Simulation summary

When the (11-20) surface plane of Pb3GeSn2 (space group P3m1) (film thickness 7.1 Å) is calculated with PBE, the ionization potential is 4.12 eV.

We ran PBE on AgAl (space group R-3m) and found that its lattice parameter along the a axis is 2.965 Å, its length of lattice vector c is 13.37 Å, its mass density is 6.601 g/cc, its mean nearest-neighbor separation is 2.809 Å and its shortest interatomic distance is 2.809 Å.

We ran SCAN on MoSSe (space group Imm2) (remark: doubtful) and found that its electron effective mass m* is 0.54 m0.

We ran r2SCAN on the point defect V(Se)⁰ (site 1 of 8) in Cd5Hg2ZnSe8 (space group P1) (32-atom supercell) and found that its mean radial shift ⟨Δr⟩ of the defect's first neighbours (negative if inward) is -0.079 Å and its largest displacement of a host atom is 1.268 Å.

We ran r2SCAN on the (100) surface plane of D022 VAl3 (film thickness 7.5 Å) (remark: doubtful: it includes the strain energy of another functional's geometry) and found that its γ_surf is 2.04 J/m2.

When the (010) surface plane of HfTiSi2 (space group Pmc21) (film thickness 15.4 Å) is calculated with PBE, the DOS within ~0.2 eV of E_F is 0.628 states/eV per atom.

We ran PBEsol on the (110) surface plane of LiPd2Cu (space group Fm-3m) (film thickness 4.2 Å) and found that its calculated band gap is 0.00 eV.

When the point defect Te(Sb)⁰ in ScGe2SbTe5 (space group P3m1) (36-atom supercell) is calculated with LDA (remark: doubtful), the total magnetization of the cell is 0.000 μ_B and the maximum spin magnetic moment on a single atom is 0.000 μ_B.